Q: What does SevenNet-l3i5 (machine-learned potential) give for BaSr2Hf3O9 (P4/mmm)?
A: The isotropic shear modulus μ (Hill approximation) is 96.60 GPa, the aggregate Young's modulus Y (VRH) is 241.7 GPa, the C11 is 327.6 GPa, the C12 is 79.82 GPa, the C13 is 78.38 GPa and the C33 is 326.9 GPa.

Q: What does mBJ give for MgCd2Se3 (P21)?
A: The calculated VBM–CBM gap is 2.50 eV.

Task: estimate the LDA result for VNbS4 (P-6m2).
Answer: net magnetization 0.00 Bohr magnetons per atom

Q: What does PBEsol give for W2Rh2C (R-3m)?
A: The E_f is -0.07 eV/atom.

Task: estimate the PBEsol result for CoNiSi4 (R-3m) (ε_biax = -1% in the (10-10) plane).
Answer: lattice strain perpendicular to the (10-10) planes 0.844 %

Q: What does r2SCAN+SOC give for CuSbSe2 (R-3m)?
A: The density of states N(E) averaged over approximately EF ± 0.2 eV is 0.180 states/eV per atom and the mean Fermi velocity ⟨vF⟩ is 5.358 10⁵ m/s.

Q: What does PBEsol give for NaIrSi3 (I4mm)?
A: The atomic volume is 16.7 Å^3/atom.

Q: What does r²SCAN give for HfMoN2 (P-3m1) (P-3m1 configuration, 25% heteroatomic pairs)?
A: The mass per unit volume is 11.52 g/cc and the average nearest-neighbor distance is 2.229 Å.

Q: What does revTPSS give for WCrO6 (P4mm)?
A: The E_f is -1.60 eV/atom.

Q: What does GLLB-SC give for AlZr2NbO8 (I-4) (-2% uniaxial strain along [001])?
A: The calculated minimum direct energy gap is 5.440 eV.

Task: estimate the PBE result for TaWCo6 (P4/mmm).
Answer: atomic volume 11.8 Å^3/atom

Q: What does PBEsol give for InAlN2 (P-4m2) (keeping the GaAlN2 lattice)?
A: The bulk modulus is 306 GPa.

Q: What does PBE give for Hf2ZrSiO8 (Pmm2)?
A: The atomic volume is 10.9 Å^3/atom.

Q: What does PBEsol give for Cd2Zn2S3Se (P3m1)?
A: The harmonic average of the effective mass of holes over crystal directions is 0.309 m_e.

Task: estimate the PBE+D3 result for Cd3P2 (Pn-3m).
Answer: calculated VBM–CBM gap 0.00 eV
As measured, Cd3P2 (P42/nmc) has a band gap of 0.5 eV.

Q: What does PBE+U give for MnCoP2O7 (C2)?
A: The lattice parameter along the a axis is 6.637 Å, the unit cell dimension b is 8.525 Å, the unit cell dimension c is 4.570 Å and the β (conventional cell) is 102.7 °.